Simulation summary

We ran r²SCAN on Zn₂Sr₂As₃ in C2/m, No. 12 and found that its net magnetic moment μ is 0.0 μB per atom. We ran PBE on H3B7O9 in R3 and found that its calculated direct band gap is 5.79 eV.